DFT results

1. bare α-Al2O3(0001), surface O atom (bonded to 5 Al; 2.2 Å below the adsorbate-free surface's top heavy atom; one of 2 alike) beside reacted AlMe3 (split into CH3Al (on O) and 2 × CH3 (on Al)), coverage 0.73 per nm²: r2SCAN+rVV10 (remark: other products may be lower) min. O-Al bond distance 1.86 Å, longest O–Al bond length 2.11 Å
2. Ba₂N in R3̄m, No. 166, r2SCAN-relaxed structure: HSE06 + Boltzmann transport with a constant mean free path (remark: the same calculation in r2SCAN missed its lab check; without dispersion, so weakly bound layers or chains may lie too far apart; so anisotropic that a polycrystal's value can lie far from the mean; numerically unsure, as it hardly conducts in one direction) apparent charge-carrier density from the modulus of the mean Hall constant at 295 K 1.17 ×10²² cm⁻³
3. CH₃NHC adsorbate on Rh(111): RPBE//rev-vdW-DF2 (remark: the same calculation in rev-vdW-DF2 missed its lab check) ΔEf (vs. CH₄(g), NH₃(g), H₂(g)) 2.29 eV
4. amorphous SiO₂ (OH/Si = 1/6, modeled as Si₃₆O₇₅H₆), reaction Si-O + H2 → Si-H + H-O of one molecule with one Si-O bond, attack on Si bonded to 4 O, cleaving one typical 1.61 Å bond to O that bridges 2 Si at 157°: r2SCAN+rVV10 (remark: not checked against measurements; the glass is a bond-switching model) energy of the pre-reaction complex relative to the gas-phase molecule and the bare glass 0.40 eV
5. Ir in Fm-3m, free-standing 1.11 nm thick (111) film, 5 atomic layers, with 7.8 N atoms/nm² adsorbed in an ordered layer on the top face: r²SCAN (remark: not checked against measurements; the adsorbed layer is unstable against desorbing as molecules) energy of adsorption per nitrogen atom from 1/2 N₂, negative when bound, neglecting zero-point vibrations 0.24 eV
6. vacancy on the Rh sublattice at the Al-terminated (210) surface of CsCl-type RhAl, most stable termination, unreconstructed: r²SCAN (remark: not checked against measurements) effective formation energy (stoichiometric bulk reference, 300 °C) 0.92 eV
7. polar orthorhombic (Pca21) HfO2 with Al on 3.12% of the cation sites and Nb on 3.12% of the cation sites, stress-free, one quasi-random Hf30AlNbO64 cell, single domain, axis 1 the long one and 3 along the polarization as counted from fluorite: PBEsol (remark: not checked against measurements) e33 -1.43 C/m², e31 -1.94 C/m², e32 -1.54 C/m², e15 -0.32 C/m², e24 0.71 C/m²
8. gaseous GaMe2F⁺, doublet, cation of: fluorodimethylgallium: ωB97X-D3(BJ) min. Ga-C distance (centre to ligand) 1.934 Å, maximum centre-to-ligand Ga–C distance 2.266 Å, Ga-F internuclear distance 1.708 Å, θ(C–Ga–C) 110 °, smallest C–Ga–F bond angle 99 °, largest C–Ga–F bond angle 151 °
9. gas-phase reaction SnH3(iPr) → SnH2 + C3H8: transition-state theory on ωB97M(2)//PBE0-D3(BJ) (remark: not checked against measurements) log10 of the high-pressure-limit unimolecular rate constant k∞ in s⁻¹ at 200 °C -11.3, log10 of the high-pressure-limit unimolecular rate constant k∞ in s⁻¹ at 300 °C -7.0, log10 of the high-pressure-limit unimolecular rate constant k∞ in s⁻¹ at 400 °C -3.9
10. 4H-CSi, Zn substituting for Si, 4H polytype, charge +1, spin 3/2, on the hexagonal site of Si, about C3v symmetry, nucleus: Zn with 4 C at 2.06 to 2.08 Å, part of the defect, 2.06 Å from the atom with the most spin: DD-PBE0 on HSE06 geometries (remark: the isotropic part lacks core polarization) isotropic hyperfine coupling constant of ⁶⁷Zn -37.7 MHz, Zn-67 anisotropic HFCC A_dip (A∥ = A_iso + 2A_dip) -0.09 MHz
11. ordered Hf₀.₅Zr₀.₅O₂ in Cmmm, No. 65, Fe substituting for Hf: r2SCAN with HSE06 band edges (remark: a further charge may be stable; a charge may not be stable; the carriers may be the host's own; this method missed its lab check) lowest stable charge state -3 e
12. wurtzite-structure GaN containing 6.25 at.% magnesium and 2.08 at.% molybdenum relative to total cations, relaxed lattice parameters and positions (zero stress), one Ga₄₄Mg₃MoN₄₈ SQS, no configurational averaging: r2SCAN+rVV10 effective CN of Ga 3.9, d_mean(Ga), bond length 1.944 Å, effective CN of Mg 3.9, d_mean(Mg), bond length 2.037 Å, effective CN of Mo 4.0, d_mean(Mo), bond length 1.872 Å